DFT results

CsLiIrF6 in P312 by DFT (r2SCAN) => local magnetic moment on Ir 0.51 μ_B
monoclinic CrFe₂Pt₈ in C2/m by DFT (r2SCAN) => electric field gradient Vzz at Cr 1.00 ×10²¹ V/m², chromium electric field gradient (EFG) asymmetry parameter 0.25, modulus of the chromium nuclear quadrupole coupling e²Qq/h 3.64 MHz, position of the highest-frequency peak in the chromium NQR spectrum 1.84 MHz, electric field gradient Vzz at Fe -1.29 ×10²¹ V/m², iron electric field gradient (EFG) asymmetry parameter 0.61